DFT results

Q: What does HSE06 hybrid DFT give for In3P2SCl [Pmn21]?
A: The calculated energy gap is 1.8 eV.

Q: What does r2SCAN+rVV10 give for BeICl [Ima2]?
A: The maximum phonon frequency ω_max at the Gamma point (no NAC) is 626 cm-1, the frequency of the most intense Raman mode in the 120–400 cm⁻¹ range is 231 cm-1, the Raman efficiency of the most intense line between 120 and 400 cm⁻¹ is 152.1 10⁻⁹ per cm and steradian, the total Raman efficiency S_tot in the 120–400 cm⁻¹ window without LO lines is 237.8 10⁻⁹ per cm and steradian and the fraction of the full spectrum's integrated Raman intensity due to the strongest line from 120 to 400 cm⁻¹ is 37 %.

Task: estimate the r2SCAN+rVV10, averaged at 300 K result for Cs2TlBiI6 [R-3].
Answer: average effective mass of holes 0.28 m0

Task: estimate the r2SCAN meta-GGA result for K2SbO(PO4) [P4/nmm].
Answer: maximum phonon frequency ω_max at the Gamma point (no NAC) 1038 cm-1

Task: estimate the r2SCAN meta-GGA result for BaInAsO [Cmc21].
Answer: magnetization M 0.0 μB per atom

Task: estimate the r2SCAN meta-GGA result for Be4PdO5 [P42/mmc].
Answer: mass per unit volume 4.69 g/cm3, energy relative to competing phases 63 meV per atom and E_coh per atom 5.79 eV per atom

Q: What does r2SCAN meta-GGA give for Lu2CoGa8 [P4/mmm]?
A: The mean atomic volume is 17 Å³ per atom.

Task: estimate the r2SCAN meta-GGA result for LaRh3Be2 [P6/mmm].
Answer: mean atomic volume 15 Å³ per atom

Q: What does r2SCAN meta-GGA give for Mg6CoGe2H6 [Immm]?
A: The calculated energy gap is 0.0 eV.

Task: estimate the r2SCAN+rVV10 result for ytterbium(II) chloride [Pnnm].
Answer: magnetization M 0.0 μB per atom

Task: estimate the r2SCAN+rVV10 result for lanthanum borate [Pnma].
Answer: wavenumber of the softest optical phonon 105 cm-1, maximum zone-center phonon frequency with LO-TO splitting 1392 cm-1, summed width of the hyperbolic frequency windows 318 cm-1 and wavenumber of the lowest infrared-active vibration 138 cm-1

Task: estimate the r2SCAN meta-GGA result for TiSnO4 [Pm].
Answer: mean atomic volume 11 Å³ per atom

Task: estimate the r2SCAN+rVV10, from the optical spectrum result for MoOClF [Immm].
Answer: conduction-electron plasma energy 3.63 eV

Task: estimate the r2SCAN+U result for ZnFe2GeO6 [R3].
Answer: formation energy -1.8 eV per atom

Task: estimate the isotropic Eliashberg theory in PBEsol result for Ra3BaPt2 [P3m1].
Answer: isotropic Migdal–Eliashberg critical temperature 0.0 K

Q: What does r2SCAN+rVV10 give for YNi4B [P6/mmm]?
A: The formation energy is -0.5 eV per atom.

Q: What does r2SCAN+rVV10 give for SD-Li2PO2N?
A: The mean atomic volume is 9 Å³ per atom.

Q: What does r2SCAN meta-GGA give for Na3LiF4 [R-3m]?
A: The mean atomic volume is 11 Å³ per atom.

Task: estimate the r2SCAN meta-GGA result for Sr2CoTaO6 [Fm-3m] (remark: without LO-TO splitting).
Answer: highest Γ-point phonon frequency 859 cm-1

Q: What does r2SCAN meta-GGA give for Li2CuAs [F-43m]?
A: The magnetization M is 0.0 μB per atom.

Task: estimate the r2SCAN meta-GGA result for NaAlBr4 [I41/a].
Answer: mean atomic volume 34 Å³ per atom

Task: estimate the r2SCAN+rVV10 result for Tl2ZnGeTe4 [I-42m].
Answer: static k value 30

Task: estimate the HSE06 hybrid DFT result for CaSnSe2 [R-3m].
Answer: mean atomic volume 27 Å³ per atom

Task: estimate the DFT (PBEsol) result for NaTh2N3 [Immm] (remark: without LO-TO splitting).
Answer: highest Γ-point phonon frequency 505 cm-1